DFT results

OH-covered a-HfO2 (6.7 per nm²), recoil ejection of H from the surface, momentum imparted along the outward normal to the topmost atom, H, held to the surface by 1 H-O bond, 1.19 nm² surface cell at 0 K
functional: r²SCAN+rVV10 on r²SCAN geometries
remark: not checked against measurements; a learned potential made the glass
unrelaxed removal energy of neutral H (all atoms fixed): 5.14 eV

molybdenum (Mo) (Im-3m, no. 229), substitutional-interstitial Si-H pair (Si on the Mo site), 108 atoms in the defect-free supercell
functional: r²SCAN
remark: not checked against measurements; only an order of magnitude, with no vibrational entropy
log10 of the equilibrium association constant K = [XY]/([X][Y]) in dilute solution at 100 °C (pair and free-solute concentrations per host atom): 1.6
log10 of the equilibrium association constant K = [XY]/([X][Y]) in dilute solution at 400 °C (pair and free-solute concentrations per host atom): 1.4

interface-adjacent H interstitial at the coherent In0.5Ga0.5As/InP(001) heterointerface, 1.1 Å into InP from interface 1, charge +1 configuration bonded to 1 P, charge -1 configuration bonded to 2 In
functional: TASK
remark: one site in one model; one charge is only metastable; its depth differs with its charge; the same calculation in HSE06 missed its lab check
+1/0 CTL relative to the In0.5Ga0.5As VBM: 1.05 eV

amorphous oxide with a metal composition of In:Ga:Zn = 2:1:2, O atom (bonded to 1 In and 3 Zn; 2.52 Å from the defect) at an O vacancy holding one H (charge -1; as H on metal; the missing O was bonded to 1 Ga and 3 Zn; nearest metals Zn at 1.7 Å, Ga at 2.1 Å, Zn at 2.5 Å, Zn at 2.8 Å and In at 2.8 Å)
functional: LAK on r²SCAN geometries
remark: such values missed their lab check; a learned potential made the glass; it may ionize in a larger cell; metals trap two of the electrons, and in HSE06 such forms are almost never as stable as charge +1
nuclear quadrupole coupling constant C_Q of ¹⁷O: 1.52 MHz

amorphous In-Ga-Zn oxide (In:Ga:Zn = 1:4:1), O atom (bonded to 2 In and 2 Zn; to 2 In and 1 Zn without the defect; 2.86 Å from the defect) at an O vacancy (charge 0; the missing O was bonded to 1 Ga and 2 Zn; nearest metals Zn at 1.5 Å, Ga at 1.7 Å, Zn at 1.9 Å, Ga at 3.2 Å and In at 3.6 Å)
functional: r²SCAN
remark: not checked against measurements; a learned potential made the glass; includes a lasting rearrangement of the glass; with the core hole its sign may differ
initial-state O 1s core-level shift (CLS) from the mean O binding energy in the defect-free film: 0.27 eV
defect-induced initial-state shift in the O 1s binding energy of the same atom: 0.63 eV

amorphous InGaZnO4 with a surface OH density of 6.9 nm⁻², O atom (in C4H13N2OTi; bonded to H and Ti; donating an H bond to O) of the adsorbed product of the step O-Ti(NMe2)3* + H2O → O-Ti(NMe2)2(OH)* + HNMe2 (earlier: Ti(NMe2)4 binds at O-H and loses NMe2 as HNMe2), surface coverage 0.86 nm⁻²
functional: HSE06 ΔSCF on r²SCAN+rVV10 geometries
remark: not checked against measurements; one small patch, and a learned potential made the glass; the surface is metastable, as it has a lower form; the product may have lower forms
O 1s core-level shift with respect to O bound to 2 H atoms in gaseous H2O: -4.44 eV

Al3YN4 (Cm, no. 8), Au_Y, ordered alloy
functional: r²SCAN with HSE06 band edges
remark: such peaks were too low in GaN
photoluminescence peak energy for radiative recombination of a conduction-band electron with the defect in charge state 0: 1.33 eV

α-quartz silicon dioxide, (S_O + Cu_i) complex, charge 0, spin 1/2, about C1 symmetry, nucleus: O with 2 Si at 1.62 Å, 3.21 Å from the atom with the most spin
functional: PBEsol on HSE06 geometries
remark: this charge is never the stable one
¹⁷O isotropic hyperfine coupling constant: -12.4 MHz
¹⁷O anisotropic HFCC A_aniso (A∥ = A_iso + 2A_aniso): -0.76 MHz
¹⁷O nuclear quadrupole coupling e²Qq/h: -4.87 MHz
Voronoi spin population of the atom: 0.015 electrons

H3PO4 attack on a Zr(OH)3-OZr(OH)3 cluster representing ZrO2 with Zr–O bond rupture in aqueous medium, 1 further explicit water, [etchant] = 1 M, path with the metal binding the incoming group first
functional: r²SCAN-D4/SMD//B3LYP-D4
remark: this method missed its lab check; in ωB97M-V/SMD it lies below a neighboring minimum, so is no barrier from that side; includes the metal's uptake of water; the metal may hold too few waters; forms with a further bridge, which can be much lower, were left out
relative Gibbs energy of TS1 (Zr-O formation, 25 °C, separated reactants taken as zero): -49.4 kJ/mol

gas-phase reaction Al(C2H5)(NH2)2 + NH3 → Al(NH2)3 + C2H6
functional: PW6B95-D3(BJ)//ωB97X-D3(BJ)
heat of reaction ΔH at 298 K: -92.3 kJ/mol

the aqueous oxidation of the Si-H bond of SiH(CH3)2-H (a cluster model of hydrogen-rich SiC or SiCO) by HO2⁻, 3 further explicit waters, etchant at 1 mol/L, one-step oxidation
functional: PBE0-D3(BJ)/SMD//B3LYP-D4
remark: this method missed its lab check
ΔG_RC relative to isolated reactants (T = 25 °C): 17.3 kJ/mol
G_TS − G_reactants (separated reactants) for forming Si-O and H-O, breaking Si-H and O-O and transferring H, at 25 °C: 78.1 kJ/mol
G_rel of the product complex (25 °C, reference: infinitely separated reactants): -422.7 kJ/mol

the reaction Rh(CH2CHCH2)3* + O* → Rh(CH2CHCH2)2* + CH2CH(CH2)O* on Rh(100)
functional: harmonic transition-state theory on r²SCAN+rVV10//rev-vdW-DF2
remark: the same calculation in rev-vdW-DF2 missed its lab check on barriers; the barrier may be far too high, as the path may not begin at the reactant's lowest pose; the path may not begin at the reactant's pose; DFT didn't follow the whole path
common logarithm of the rate constant of the back reaction in s⁻¹ per site, at 300 °C and unit coverages: 2.3

diffusion of the interstitial C along the coincidence interface of Al-terminated θ-CuAl2(001) with O-terminated α-quartz SiO2(0001), matched at 3:5 surface cells, rotated by 15°, SiO2 strained by 3.5% and -0.4%
functional: PBEsol
remark: the same calculation in r2SCAN missed its lab check; an idealized interface; some host atoms leave their sites in the lowest form
diffusion barrier along [010]: 1.49 eV
diffusion barrier along [-100]: 1.49 eV
lowest-direction migration energy relative to bulk: 0.77 eV
migration barrier in the easiest direction minus the bulk's, plus the segregation energy: -0.14 eV

zircon (ZrSiO4), v_Zr, charge -1, spin 1/2, about C1 symmetry, nucleus: O with 1 Si at 1.63 Å and 2 Zr at 2.13 to 2.34 Å, 2.76 Å from the atom with the most spin
functional: r²SCAN on HSE06 geometries
remark: this charge is never the stable one; the state is in doubt; in a test radical the isotropic part was over 25% off the all-electron value
¹⁷O isotropic hyperfine coupling constant: -8.08 MHz
¹⁷O anisotropic HFCC A_aniso (A∥ = A_iso + 2A_aniso): -7.17 MHz

O interstitial in amorphous In-Zn-O (In:Zn = 1:3), at a site where it rests at charge 0 as a peroxide ion, with O bonded to Zn at 2.01 Å, Zn at 2.09 Å, In at 2.21 Å, and O bonded to Zn at 1.97 Å, In at 2.15 Å
functional: r²SCAN
remark: a learned potential made the glass; not checked against measurements, and a related check on crystals missed; a single hole may be bound too weakly; one site in one model
(1-/0) level's depth below the conduction band minimum: 0.15 eV
(2-/1-) level's depth below the conduction band minimum: 0.57 eV
(1-/0) level relative to the valence band maximum: 0.87 eV
(2-/1-) level relative to the valence band maximum: 0.44 eV

W(110) surface, no adsorbates or surface termination groups, reaction WF4* → WF3* + F* (further dissociation; following WF6 → WF5* + F* and then WF5* → WF4* + F*; the grafted W is bonded to four W of the surface), 1.13 nm² supercell
functional: transition-state theory on RPBE//r²SCAN+rVV10
remark: not checked against measurements
log10 of the rate constant in s⁻¹ at 100 °C: 3.0
log10 of the rate constant in s⁻¹ at 200 °C: 5.1
log10 of the rate constant in s⁻¹ at 300 °C: 6.5
log10 of the rate constant in s⁻¹ at 400 °C: 7.4

La on Ti's site in a stack of amorphous Al2O3 between TiN(001) electrodes with 5.2 more O per nm², 1.4 Å from the terminating plane of the electrode at interface 1, local bonding 5 N + 1 O, density per area 8.6×10¹³ cm⁻²
functional: LAK
remark: one site in one model; the defect moves or rebonds away from this site
Bader charge on La: 2.12 e

amorphous oxide with a metal composition of In:Ga:Zn = 2:3:1, In atom (bonded to 5 O; 2.50 Å from the defect) at an O vacancy with one H 6.0 Å away (charge -1; as H on metal; the missing O was bonded to 1 In and 2 Ga; the metals nearest to the vacant site are In at 2.0 Å, Zn at 2.3 Å, Ga at 2.5 Å, Ga at 3.0 Å and In at 3.1 Å)
functional: r²SCAN
remark: not checked against measurements; a learned potential made the glass; it may ionize in a larger cell; metals trap two of the electrons, and in HSE06 such forms are almost never as stable as charge +1; without the cell's charged background, about 0.2 eV higher per unit of positive charge; with the core hole its sign may differ
initial-state In 1s core-level shift (CLS) from the mean In binding energy in the defect-free film: 0.42 eV
defect-induced initial-state shift in the In 1s binding energy of the same atom: 0.11 eV

gas-phase oxidative addition Ir(EtCp) + GeH4 → IrH(EtCp)(GeH3)
functional: ωB97X-D3(BJ)
r(Ge···H) in the product (cleaved bond): 2.70 Å
Mayer's bond order for the ruptured germanium-hydrogen bond in the reaction product: 0.04
interatomic distance R(Ir-Ge) of the newly created bond in the product: 2.42 Å
Mayer bond order of the product's new iridium–germanium bond: 0.95
interatomic distance R(Ir-H) of the newly created bond in the product: 1.61 Å
Mayer bond order of the product's new iridium–hydrogen bond: 0.91

Si(100)(2×1)-Cl, one Cl atop each dimer atom, etch step (*Si)2(*SiCl)GeCl + Cl(g) → (*Si)(*SiCl)GeCl2 + *Si• (Cl• breaking the Ge-Si back bond, from the Ge side; Ge in place of the reacting Si atom), 1.18 nm² supercell
functional: r²SCAN+rVV10
remark: not checked against measurements; without the halogen atom's spin-orbit coupling
energy of adsorption before the reaction step (negative if bound): -0.33 eV
E(product) − E(separated reactants): -1.19 eV

the gas-phase dissociation Ge(NMe2)2⁺ → Ge(NMe2) + NMe2⁺ (rearranged)
functional: ωB97M-V//ωB97X-D3(BJ)
remark: not checked against measurements
D(0 K): 1.28 eV

β-Si3N4(0001) with 6.0 NH2/nm² and 6.0 NH/nm², band of the bend of NH bonded to two Si (the higher in wavenumber of 2 such; one mode per cell) at the reacting site after the step Ru(dmbd)(CO)3 → Ru(dmbd)(CO)2* + CO (dmbd = 2,3-dimethylbutadiene), 1.5 nm² surface cell
functional: PBEsol
remark: such values missed their lab check in r2SCAN+rVV10; the product may have lower forms
harmonic frequency: 1152 1/cm

rutile germania (P4_2/mnm, no. 136), Hg_Ge, charge -1, spin 1/2, about D2h symmetry, nucleus: Ge with 6 O at 1.78 to 1.93 Å, 3.5 Å from the atom with the most spin, mean of 4 alike
functional: PBEsol on HSE06 geometries
remark: the isotropic part lacks core polarization
isotropic component of the germanium-73 hyperfine tensor: 1.39 MHz
⁷³Ge dipolar hyperfine constant T (A∥ = a_iso + 2T): -0.04 MHz

aqueous [Sn(C2H3O2)(OH)(H2O)2], seesaw, singlet, ligand bound by 1 carboxyl O; ligand, in any protonation state: acetate
functional: B3LYP-D4/C-PCM with 12 explicit outer waters
average bond distance between Sn and the carboxyl O of the ligand: 2.227 Å
average Sn–OH bond length: 2.122 Å
mean Sn–O(aqua) distance: 2.538 Å
count of donated hydrogen bonds to outer-sphere water: 4
hydrogen-bond number N_HB (donor: outer waters, acceptor: solute): 4